Calculated properties

When a Zn atom (bonded to 4 O; 2.98 Å from the defect) at an O vacancy with one H 3.5 Å away (charge -1; as H on metal; the missing O was bonded to 1 In and 3 Zn; the metals nearest to the vacant site are In at 1.6 Å, Zn at 1.9 Å, Zn at 2.6 Å, Zn at 2.6 Å and Zn at 3.0 Å) in indium zinc oxide (amorphous, 1 In per 5 Zn) is calculated with LAK on r2SCAN geometries (remark: such values missed their lab check; a learned potential made the glass; metals trap two of the electrons, and in HSE06 such forms are almost never as stable as charge +1; includes a lasting rearrangement of the glass), the C_Q (e²qQ/h) of ⁶⁷Zn is -22.9 MHz.
When ZrO₂:Sn (Pca2₁, Sn on 6.25% of cation sites) (biaxially strained (-2%) (001) film, one Zr₃₀Sn₂O₆₄ special quasi-random supercell, monodomain state, direction 1 the long axis and direction 3 the polar axis, with P measured from fluorite) is calculated with DFT-r2SCAN (remark: not checked against measurements), the elastic modulus C11 is 414 GPa, the elastic modulus C22 is 391 GPa, the elastic modulus C33 is 403 GPa, the elastic modulus C23 is 143 GPa, the elastic modulus C13 is 121 GPa and the elastic modulus C12 is 180 GPa.
We ran r2SCAN ΔSCF on r2SCAN+rVV10 geometries on an O atom (bonded to C, and to Ti of the surface) of intact adsorbed MeCHO on hydroxylated anatase TiO₂(001) surface (4.7 terminal OH/nm²) (areal coverage of 0.78 per square nanometer) (remark: not checked against measurements; the real surface's full reconstruction is left out; at best metastable, as a reacted form is lower) and found that its initial-state part of the O 1s shift (relative to O bonded to C in gaseous MeCHO) is 1.79 eV.
When the 36 Zn atoms in amorphous In-Ga-Zn-O (In:Ga:Zn = 5:1:6) (sample 7, generated by quenching, no defect introduced) is calculated with LAK on r2SCAN geometries (remark: such values missed their lab check; a learned potential made the glass), the all-site mean magnitude of C_Q (eQV_zz/h) for ⁶⁷Zn is 20.9 MHz, the mean abs(C_Q) of ⁶⁷Zn (27 sites, Zn–O CN = 4) is 21.6 MHz and the mean abs(C_Q) of ⁶⁷Zn (8 sites, Zn–O CN = 5) is 18.7 MHz.
When Mn on W's site in WO3 (space group P21/c) (with the pure elements as reservoirs) is calculated with r2SCAN with HSE06 band edges (remark: not checked against measurements), the formation energy ΔEf with the Fermi level at the center of the bandgap is 5.24 eV and the stable charge state q at midgap EF is -2 e.
When the gas-phase dissociative ionization e⁻ + NbEtF4 → NbEtF3⁺ + F + 2 e⁻ is calculated with CCSD(T)//ωB97X-D3(BJ) (remark: not checked against measurements), the 0 K thermochemical limit for the reaction is 12.72 eV.
We ran RPBE on an As dangling bond, one As, one Ga and one In backbond, near the Al₂O₃/In₀.₅Ga₀.₅As(001) interface with As-terminated In₀.₅Ga₀.₅As (1.3 Å into the In0.5Ga0.5As from interface 1, the upper As-terminated (001) face of In0.5Ga0.5As against Al2O3, total charge 0, reaction: As-H + HCl → As-Cl + H2) (remark: one path at one site in one model; not checked against measurements) and found that its ΔE_rxn (separated reactants → separated products) is 0.44 eV.
When Cl diffusion along the Σ11 symmetric tilt grain boundary of fcc Ag with boundary plane (113) and tilt axis [11̄0] is calculated with DFT-PBEsol (remark: the same calculation in r2SCAN missed its lab check), the energy of substitutional Cl relative to the lowest-energy Cl configuration there is 0.00 eV, the ΔE(Cl_Ag–V_Ag) vs. the lowest-energy Cl configuration there is 0.41 eV and the relative energy of the Cl interstitial or interstitialcy, referenced to the most stable Cl state there is 1.38 eV.
We ran DD-PBE0 on HSE06 geometries on the silicon self-interstitial (Siᵢ) in 4H-SiC (4H polytype, charge +1, spin 1/2, about C1 symmetry, nucleus: C with 5 Si at 1.84 to 2.05 Å, 2.02 Å from the atom with the most spin) (remark: this charge is never the stable one; probably depends on the cell's size; sensitive to the k-mesh) and found that its ¹³C Fermi contact term a is 64.4 MHz, its ¹³C anisotropic hyperfine parameter b (A∥ = a + 2b) is -0.74 MHz and its spin-up minus spin-down electron count in the atom's Voronoi cell is 0.016 electrons.
We ran ωB97M-V/C-PCM//B3LYP-D4 on water attack on cluster-modeled SiGe (Ge(SiH₃)₃-OH) with Ge-O bond rupture in aqueous solution (extra explicit H2O: 3, medium: pure water, mechanism: direct with no adduct) (remark: this method missed its lab check; the change with temperature is unreliable) and found that its lg(k/s⁻¹) per bond from Eyring theory in pure H2O at 80 °C is -4.7 and its lg(k/s⁻¹) per bond from Eyring theory in pure H2O at 160 °C is -3.0.
When a Si dangling bond (backed by two N and one O) with the Si replaced by As, near the Si₄O₅N₂/Si(001) interface (4.1 angstroms inside the Si₄O₅N₂ (amorphous) from interface 1) is calculated with HISS (remark: one site in one model; the same calculation in HSE06 missed its lab check), the 0/-1 trap level above the silicon valence band edge is 1.30 eV.
When an O atom (bonded to 3 Ga; 3.04 Å from the defect) at interstitial H (charge +1; as a hydroxyl; nearest metals Ga at 2.3 Å, Ga at 2.4 Å, Ga at 2.7 Å, Ga at 2.7 Å and Ga at 3.0 Å) in a-Ga₂O₃ is calculated with LAK on r2SCAN geometries (remark: such values missed their lab check; a learned potential made the glass), the ¹⁷O C_Q is 2.97 MHz.